## Mn8Si2B3 (space group Pmmn)
DFT-r2SCAN results
remark: the magnetic order is undecided
largest atomic moment: 3.16 μB
magnetisation: 0.00 T
size of the spin polarisation at Fermi level: 0.00 %
lead of parallel spins over the best other order: -3 meV per magnetic atom

## Mn7Ni9 (space group I4/mmm)
DFT-r2SCAN results
remark: the magnetic order is undecided
largest atomic moment: 3.65 μB
magnetisation: 0.35 T
size of the spin polarisation at Fermi level: 73 %
lead of parallel spins over the best other order: -3 meV per magnetic atom

## TiFeAs (space group Pnma)
DFT-r2SCAN results
largest atomic moment: 2.50 μB
magnetisation: 0.00 T
size of the spin polarisation at Fermi level: 0.00 %
lead of parallel spins over the best other order: -39 meV per magnetic atom

## Fe3Pd4 (space group I4/mmm)
DFT-r2SCAN results
largest atomic moment: 3.30 μB
magnetisation: 1.30 T
size of the spin polarisation at Fermi level: 59 %
lead of parallel spins over the best other order: 9 meV per magnetic atom